When CaIrIn3Ga (Pmma, #51) is calculated with r2SCAN meta-GGA, the Re(ε) at 633 nm is 3.2 and the ε2 at 633 nm is 34.